α-Np / r2SCAN meta-GGA / formation energy: 0.00 eV/atom
cubic BaF2 (Fm-3m, #225) / r2SCAN meta-GGA / formation energy: -4.18 eV/atom [observed: formation enthalpy -1209 kJ/mol (fluorite)]
Ca2Al3Sn (Cm, #8) / r2SCAN meta-GGA / formation energy: -0.37 eV/atom
CePtZn (Pnma, #62) / r2SCAN meta-GGA / formation energy: -0.94 eV/atom
YMn2B6 (Immm) / r2SCAN meta-GGA / formation energy: -0.57 eV/atom
Zr10Ga3Bi3 (P-62m, #189) / r2SCAN meta-GGA / formation energy: -0.53 eV/atom
Ca3BN3 (P4/mmm, #123) / r2SCAN meta-GGA / formation energy: -1.27 eV/atom
DyNi2Ga (Pnma, #62) / r2SCAN meta-GGA / formation energy: -0.54 eV/atom